Simulation summary

crystal & system & theory & remark & C 1s core-level shift (CLS) referenced to the C atom with H, 2 C and Mg neighbors in an isolated MgCp2 molecule [eV] \\
\hline
α-cristobalite SiO$_2$(101) surface with 4.9 single silanol groups per nm² & C atom (bonded to H and 2 C; one of 3 alike) of intact adsorbed MgCp2, coverage 0.61 per nm² & PBEsol ΔSCF on r2SCAN+rVV10 geometries & not checked against measurements; partly dissociated, with a bond stretched by over 18% & -0.81 \\